DFT results

DFT (r2SCAN) predicts that Rb2ScNp3O12 [R-3m] has a computed E_gap with SO coupling of 0.00 eV.